{"formula": "CrAl4", "sg": "I4/m", "case": "spins ferromagnetic", "xc": "PBEsol", "volume per atom [Å^3/atom]": 14.3}
{"formula": "Ba₂TiSnS₆", "sg": "P4mm", "case": "-2.4% (001) biaxial strain, out-of-plane dimension fixed", "xc": "LDA", "remark": "doubtful: it relaxed to a cell whose proportions differ from the given one's by over 8%", "electronic DOS in a window of about ±0.2 eV centered on the Fermi energy [states/eV per atom]": 0.260, "E(ε) − E(0) [meV/atom]": 14.39, "mean in-plane stress σ∥ (positive = tensile) [GPa]": -4.422}
{"formula": "ordered PbZnSe₀.₅Te₁.₅", "sg": "P-4m2", "xc": "PBEsol", "formation energy from the elements [eV atom⁻¹]": -0.24}
{"formula": "Pd₂AuNiSn₄", "sg": "P-3m1", "xc": "PBEsol", "bulk elastic modulus [GPa]": 116}
{"formula": "RbNiO6I", "sg": "P312", "xc": "PBEsol+U", "Voigt–Reuss–Hill shear modulus [GPa]": 29.54, "Young's modulus E in the Hill approximation [GPa]": 75.91, "elastic stiffness coefficient c11 [GPa]": 166.2, "elastic stiffness coefficient c12 [GPa]": 63.94, "elastic stiffness coefficient c13 [GPa]": 21.25}
{"formula": "PdPb", "sg": "Cmcm", "xc": "AM05", "electronic DOS in a window of about ±0.2 eV centered on the Fermi energy [states/eV per atom]": 0.512, "average vF [10⁵ m/s]": 8.268, "Voigt–Reuss–Hill shear modulus [GPa]": 22.81, "Young's modulus E in the Hill approximation [GPa]": 63.18, "elastic stiffness coefficient c11 [GPa]": 105.6, "elastic stiffness coefficient c12 [GPa]": 85.34}
{"formula": "ordered Mg₀.₅Zn₀.₅Ge₀.₅Si₀.₅As₂", "sg": "I-4", "case": "-1.2% [110] uniaxial strain", "xc": "HSE06", "theoretical energy gap [eV]": 1.79}
{"formula": "Sr₆CTeCl₆", "sg": "P4/mmm", "xc": "PBEsol", "volume per atom [Å^3/atom]": 30.4}
{"formula": "WCrNi", "sg": "Imma", "case": "+2% biaxial strain in the (010) plane, other dimensions held", "xc": "r²SCAN", "mean NN distance [Å]": 2.494, "d_min(Cr–first shell) [Å]": 2.329, "maximum distance from Cr to its first-shell neighbors [Å]": 2.409}
{"formula": "Cu₂ZnSnS₃Se", "sg": "Cc", "case": "(001) biaxial strain, ε = +1%", "xc": "r²SCAN", "electronic DOS in a window of about ±0.4 eV centered on the Fermi energy [states/eV per atom]": 0.286, "E(ε) − E(0) [meV/atom]": 1.151, "mean in-plane stress σ∥ (positive = tensile) [GPa]": 1.046}
{"formula": "AgAu", "sg": "Pmma", "xc": "MACE-MPA-0 (machine-learned potential)", "volume per atom [Å^3/atom]": 18.0}
{"formula": "Pb4Mg2Se5Te", "sg": "P-3m1", "xc": "AK13", "theoretical energy gap [eV]": 1.44}
{"formula": "C₇H₉NO₂S", "sg": "P1", "xc": "GW (G₀W₀@PBE)", "theoretical smallest direct gap [eV]": 6.527}
{"formula": "In5PSb4", "sg": "I-4", "case": "at 3 GPa", "xc": "mBEEF", "volume per atom [Å^3/atom]": 31.1}
{"formula": "Sc₃Pb₇", "sg": "Cmmm", "xc": "PBEsol", "bulk elastic modulus [GPa]": 59}
{"formula": "TiMo₂S₆", "sg": "P-31m", "xc": "rev-vdW-DF2", "formation energy from the elements [eV atom⁻¹]": -0.99}